Computed values

Calculations on HF$_2$⁻ attack on a Ge(SiH$_3$)$_2$F-SiH$_3$ cluster representing SiGe with Ge–Si bond rupture in aqueous medium (direct reaction in 1 M etchant without forming an adduct, 3 extra explicit solvent waters) with PBE0-D3(BJ)/SMD//B3LYP-D4 (remark: this method missed its lab check; the change with temperature is unreliable; ωB97M-V's barriers for Ge and SiGe are far above those from measured etch rates) yield a log10 of the Eyring rate per bond in s⁻¹ (80 °C, 1 mol/L of etchant) of -11.3.